Computed values

| formula | system | method | remark | result |
|---|---|---|---|---|
| polar orthorhombic (Pca21) HfO2 with Sn on 6.25% of the cation sites | clamped to the polar phase's (001) plane at -2% biaxial strain, in its own lowest orientation, one quasi-random Hf30Sn2O64 cell | HSE06 on r²SCAN+rVV10 geometries | not checked against measurements | computed electronic band gap (counting any defect levels) 5.63 eV |
| rock-salt MgO | B at the Mg position complexed with Na at the Mg position, charge +1, spin 1/2, about C1 symmetry, nucleus: Mg with 6 O at 2.02 to 2.12 Å, 2.11 Å from the atom with the most spin | DD-PBE0 on HSE06 geometries | the sign means little, as η is near 1 | ²⁵Mg NQCC 3.67 MHz |